- GeHfO4 (No. 65): PBE (remark: without LO-TO splitting) highest phonon wavenumber at q = 0 (without LO–TO splitting) 774 cm-1
- anatase-type SnO2, +2.4% (001) biaxial strain: PBEsol E(ε) − E(0) 10.64 meV per atom, average in-plane stress (tensile positive) 5.239 GPa